First-principles data

formula  space group  case  theory  remark  E$_{surf}$ [J/m^2]
Sn3P4  R-3m  (11-20) surface, 6.1 Å film  AM05  doubtful: it includes the strain energy of another functional's geometry  0.49
intermetallic Rh$_3$Ga (111)  Pm$\bar{3}$m  13.1 Å thick film  AM05  doubtful: it includes the strain energy of another functional's geometry  1.85
Au2Sn3  P63/mmc  (0001) surface, 13.1 Å film  SG4  -  0.67
tantalum iron boride (TaFeB)  P$\bar{6}$2m  (10$\bar{1}$0) surface, 20.5 Å thick film  vdW-DF-cx  doubtful: it includes the strain energy of another functional's geometry  4.31
intermetallic NbCu$_2$Zn$_3$ (110)  P4/mmm  4.0 Å thick film  HSE  doubtful: it includes the strain energy of another functional's geometry  1.44
intermetallic BaMg$_3$La$_2$ (101)  P4/mmm  11.4 Å thick film  HSE  doubtful: it includes the strain energy of another functional's geometry  0.77
intermetallic Rh$_2$Co$_3$Ni (11$\bar{2}$0)  P3m1  5.1 Å thick film  r²SCAN  doubtful: it includes the strain energy of another functional's geometry  2.35
hafnium titanium silicide (HfTiSi)  P$\bar{6}$2m  (10$\bar{1}$0) surface, 6.0 Å thick film  rev-vdW-DF2  doubtful: it includes the strain energy of another functional's geometry  2.68
YSeO$_3$F (010)  P2$_1$/m  3.5 Å thick film  rev-vdW-DF2  doubtful: it includes the strain energy of another functional's geometry  0.61
barium hafnium sulfide (10$\bar{1}$0)  R$\bar{3}$c  8.1 Å thick film  r²SCAN+SOC  doubtful: it includes the strain energy of another functional's geometry  0.57
Pb$_7$S$_2$Se$_2$Te$_3$ (110)  P$\bar{1}$  8.5 Å thick film  r²SCAN  -  0.32
Mg$_3$SeTe$_2$ (010)  Cc  13.3 Å thick film  HSE  -  0.40
Al$_6$P$_5$Sb (100)  C2  5.9 Å thick film  PBEsol+D3(BJ)  doubtful: it includes the strain energy of another functional's geometry  1.25
intermetallic WCo$_3$Al$_2$ (101)  P4/mmm  10.5 Å thick film  PET-OMat-S (machine-learned potential)  -  2.68
ordered LaGa$_{0.8}$Al$_{0.2}$ (101)  P4/mmm  10.9 Å thick film  HISS  doubtful: it includes the strain energy of another functional's geometry  1.17
barium silver iodide (BaAgI$_3$)  C2/m  (001) surface, 20.3 Å thick film  optB88-vdW  doubtful: it includes the strain energy of another functional's geometry  0.27
strontium selenate (001)  P2$_1$/c  10.4 Å thick film  GGA-PBEsol  -  0.36
strontium rhenium oxide (SrReO$_3$)  C2/m  (001) surface, 12.5 Å thick film  GGA-PBEsol  -  1.14
delafossite PdCoO$_2$ (11$\bar{2}$0)  R$\bar{3}$m  5.6 Å thick film  DFT-LDA  doubtful: it includes the strain energy of another functional's geometry  2.07
intermetallic Ni$_2$CuSn$_4$ (10$\bar{1}$1)  R$\bar{3}$m  7.1 Å thick film  DFT-LDA  -  1.17
intermetallic CoAu$_5$ (110)  P4/mmm  8.1 Å thick film  HSE  doubtful: it includes the strain energy of another functional's geometry  1.08
marcasite-type NiSe2  Pnnm  (100) surface, 9.7 Å film  r²SCAN  -  0.73
Ga$_3$Al$_2$NP$_4$ (010)  Cm  3.7 Å thick film  rMS-RPBEl  doubtful: it includes the strain energy of another functional's geometry  0.50
intermetallic WCo$_8$ (001)  I4/mmm  3.5 Å thick film  HSEsol  doubtful: it includes the strain energy of another functional's geometry  2.41